First-principles data

Calculations on Nb substituting for Cr in NiCrO4 (Cmcm) (16.7% Nb) with DFT-PBEsol yield a total spin moment m_s of the cell of 10.95 Bohr magnetons and a maximum atom-resolved spin moment of 1.353 Bohr magnetons.
With DFT-PBEsol, we obtain for a (110)-oriented surface of beta1-NiZn (P4/mmm) (7.5 Å slab) a surface energy γ of 1.96 J m-2.